fcc Cu Σ13 (320)[001] symmetric tilt grain boundary containing Si, one solute per 0.69 nm² of boundary area
functional: r2SCAN
remark: this method missed its lab check
energy change on moving the solute from a substitutional site in bulk Cu to the most stable segregation site: -0.31 eV